{"formula": "4H-carborundum", "case": "magnesium–magnesium defect pair (Mg_{Si}–Mg_{Si}), 4H polytype, charge -1, C1 but nearly Cs symmetry, local vibrational mode: the highest of 3, mostly of atoms other than the defect's Mg, in a phonon gap", "xc": "r²SCAN", "remark": "its lab check passed, but had no case like this; the ground state's spin is unsure; a nearby empty level may soften the modes too much", "harmonic frequency [cm^-1]": 708, "harmonic frequency with ²⁶Mg replacing ²⁴Mg at the defect's Mg site [cm^-1]": 706, "wavenumber ν̃ in the harmonic approximation (C-13 rather than C-12 at a site 2.06 Å away from the defect's Mg) [cm^-1]": 690}
{"formula": "monoclinic hafnium(IV) oxide", "case": "nitrogen interstitial (N_{i}), charge -1, at a 3-fold site of O, C1 symmetry, local vibrational mode: the only one, mainly a stretch of O-N", "xc": "PBEsol at r²SCAN's lattice", "remark": "its lab check passed, but had no case like this; the structure may be metastable in r2SCAN", "harmonic frequency [cm^-1]": 886}
{"formula": "α-aluminum(III) oxide", "sg": "R-3c, No. 167", "case": "hydrogen–carbon defect pair (H_{i}–C_{Al}), charge +2, C1 symmetry, local vibrational mode: the 2nd highest of 6", "xc": "RPBE at r²SCAN's lattice", "remark": "its lab check passed, but had no case like this; may depend on the cell's size and k-points", "harmonic frequency [cm^-1]": 1461}
{"formula": "α-cristobalite SiO2(101) with a trimethylsiloxy grafting density of 2.4 nm⁻² and 2.4 OH groups per nm²", "case": "band of the bend of OH bonded to Si (mixed with the rock of CH3 bonded to Si; Si-O stretch of OH bonded to Si; 2 modes per cell), cell area 1.6 nm²", "xc": "r²SCAN+rVV10", "remark": "such values missed their lab check in r2SCAN+rVV10; one of several forms of this termination; less sure, as it couples to atoms that were held", "mean harmonic wavenumber weighted by IR intensity [cm^-1]": 844}